rearranged form of amorphous HfO2 with F, then modified (O replaced by 2 F: 2.5 per nm²), recoil ejection of HfF4 from the surface, kick along the outward normal to the group HfF4 as a whole with ligands that it shared with its neighbours, which has 1 Hf-F, 1 Hf-O and 3 F-Hf bonds to the surface and whose Hf lies 1.86 Å below the highest atom, 1.19 nm² cell at 0 K, one trajectory after a recoil of 9.157 eV by r²SCAN molecular dynamics (remark: may be off, as the trajectory didn't conserve energy well; a learned potential made the glass) => maximum substrate atom displacement at the moment of HfF₄ escape 2.53 angstrom
Si0.5Ge0.5(100)-(2×1), with one H on each dimer atom, then modified (added O: 6.5 per nm²), recoil ejection of SiHO2 from the surface, kick along the outward normal to the group SiHO2 as a whole with ligands that it shared with its neighbours, which has 1 Si-O, 1 O-Ge and 1 O-Si bonds to the surface and whose Si lies 1.21 Å below the highest atom, 1.22 nm² cell at 0 K, one trajectory after a recoil of 16.16 eV by r²SCAN molecular dynamics => maximum substrate atom displacement at the moment of SiHO₂ escape 2.46 angstrom
fluorinated α-Al2O3(0001), with 15.3 bridging F per nm², recoil ejection of AlF3 from the surface, kick along the outward normal to the group AlF3 as a whole with ligands that it shared with its neighbours, which has 3 Al-O and 3 F-Al bonds to the surface and whose Al lies 0.84 Å below the highest atom, 1.37 nm² cell at 0 K, one trajectory after a recoil of 6.572 eV by r²SCAN molecular dynamics (remark: may be off, as the trajectory didn't conserve energy well) => maximum substrate atom displacement at the moment of AlF₃ escape 0.26 angstrom